We ran GFN1-xTB (tight binding) on NbWS3Se in P3m1 and found that its C33 is 91.46 GPa and its C44 is 3.99 GPa.

When trigonal NbWS2Se2 in P3m1 is calculated with GFN1-xTB (tight binding), the C33 is 108.7 GPa and the C44 is 4.61 GPa.

When tetragonal SrSnZr2O6 in P4/mmm is calculated with GGA-PBE, the C33 is 303.7 GPa, the C44 is 61.25 GPa, the νH is 0.283, the longitudinal sound speed in the polycrystalline material is 6.850 km s⁻¹, the shear sound speed (polycrystalline) is 3.769 km s⁻¹ and the Debye temperature derived from elastic moduli is 512.4 K.

Measurements on SiC (alpha, P63mc) find a Poisson's ratio of 0.142 (ceramic, 298 K, sintered, >98 wt% SiC, bulk density 3.14-3.18 g/cm3). Measurements on SiC (phase not stated) find a Knoop hardness of 2500 kgf/mm² (100 g load, average), a longitudinal speed of sound of 12099 m/s (ceramic) and a transverse speed of sound of 7.43 km/s (ultrasonic). We ran GGA-PBE on trigonal silicon carbide in P3m1 and found that its C33 is 534.1 GPa, its C44 is 159.3 GPa, its νH is 0.162, its calculated Vickers hardness (empirical relation) is 28.10 GPa, its longitudinal sound speed in the polycrystalline material is 12.06 km s⁻¹ and its shear sound speed (polycrystalline) is 7.660 km s⁻¹.

When rhombohedral InBNP in R3m is calculated with LDA, the C33 is 349.8 GPa and the C44 is 55.54 GPa.

We ran GGA-PBE on trigonal Pb2MgSeTe2 in P-3m1 (in the unit cell of Pb2CdSeTe2) and found that its C33 is 63.07 GPa, its C44 is 27.23 GPa, its νH is 0.271, its longitudinal sound speed in the polycrystalline material is 3.175 km s⁻¹, its shear sound speed (polycrystalline) is 1.780 km s⁻¹ and its Debye temperature derived from elastic moduli is 187.2 K.

Experimentally, BN (cubic, F-43m) has a Poisson's ratio of 0.121 (298 K, isotropic aggregate average from single-crystal elastic constants). When hexagonal boron nitride in P-6m2 (relaxed from P-6m2) is calculated with rev-vdW-DF2, the C33 is 36.57 GPa, the C44 is 6.22 GPa and the νH is 0.220.

We ran LDA on rhombohedral GeSe in R3m and found that its C33 is 62.68 GPa, its C44 is 46.32 GPa, its νH is 0.227, its longitudinal sound speed in the polycrystalline material is 4.210 km s⁻¹, its shear sound speed (polycrystalline) is 2.502 km s⁻¹ and its Debye temperature derived from elastic moduli is 294.4 K.

When SrMgSi in P4/nmm is calculated with r²SCAN, the C33 is 71.38 GPa, the C44 is 34.74 GPa, the νH is 0.198, the longitudinal sound speed in the polycrystalline material is 5.522 km s⁻¹, the shear sound speed (polycrystalline) is 3.388 km s⁻¹ and the Debye temperature derived from elastic moduli is 376.8 K.

When trigonal Ga3P2Sb in P3m1 is calculated with r²SCAN, the C33 is 157.8 GPa, the C44 is 40.25 GPa, the νH is 0.242, the calculated Vickers hardness (empirical relation) is 6.961 GPa, the longitudinal sound speed in the polycrystalline material is 5.362 km s⁻¹ and the shear sound speed (polycrystalline) is 3.130 km s⁻¹.

We ran GGA-PBEsol on rhombohedral LiWO3 in R-3c (in the unit cell of LiOsO3) and found that its C33 is 274.6 GPa and its C44 is 113.2 GPa.

When CuAu-ordered InGaP2 in P-4m2 is calculated with GGA-PBEsol, the C33 is 113.3 GPa, the C44 is 52.24 GPa, the calculated Vickers hardness (empirical relation) is 6.108 GPa, the longitudinal sound speed in the polycrystalline material is 5.330 km s⁻¹, the shear sound speed (polycrystalline) is 2.991 km s⁻¹ and the Debye temperature derived from elastic moduli is 350.4 K.

We ran GGA-PBEsol on tetragonal In2AlP3 in I-4m2 (in the unit cell of In2AlAs3) and found that its C33 is 74.43 GPa, its C44 is 42.22 GPa, its νH is 0.186, its longitudinal sound speed in the polycrystalline material is 4.907 km s⁻¹, its shear sound speed (polycrystalline) is 3.047 km s⁻¹ and its Debye temperature derived from elastic moduli is 336.3 K.

We ran PBE+D3(BJ) on trigonal IrPtO4 in P-3m1 and found that its C33 is 42.43 GPa and its C44 is 14.67 GPa.

When β-magnesium dichloride in P-3m1 is calculated with PBE+D3(BJ), the C33 is 22.17 GPa, the C44 is 5.03 GPa and the νH is 0.257.

We ran GGA-PBEsol on tetragonal NbWO4 in I-4m2 and found that its C33 is 318.6 GPa, its C44 is 46.50 GPa, its νH is 0.282, its longitudinal sound speed in the polycrystalline material is 6.588 km s⁻¹, its shear sound speed (polycrystalline) is 3.627 km s⁻¹ and its Debye temperature derived from elastic moduli is 539.6 K.